DFT results

LaPtGe in I4$_1$md | r2SCAN meta-GGA | phonon-limited resistivity at 300 K along the most conductive direction (r2SCAN) 117.84 micro-ohm cm | resistivity anisotropy ρ$_{max}$/ρ$_{min}$ (r2SCAN) 1.06 | ρ$_{ph}$(77 K) from Ziman's formula with r2SCAN 25.71 micro-ohm cm | phonon-limited temperature coefficient of resistivity α (r2SCAN, 300 K) 0.343 % per K | r2SCAN Drude scattering time τ at 300 K 4.4 fs | r2SCAN plasma frequency 3.02 eV
Pt$_4$AlSi in P4/mmm | r2SCAN meta-GGA | phonon-limited resistivity at 300 K along the most conductive direction (r2SCAN) 2.49 micro-ohm cm | resistivity anisotropy ρ$_{max}$/ρ$_{min}$ (r2SCAN) 1.01 | ρ$_{ph}$(77 K) from Ziman's formula with r2SCAN 0.40 micro-ohm cm | phonon-limited temperature coefficient of resistivity α (r2SCAN, 300 K) 0.373 % per K | r2SCAN Drude scattering time τ at 300 K 48.8 fs | r2SCAN plasma frequency 6.33 eV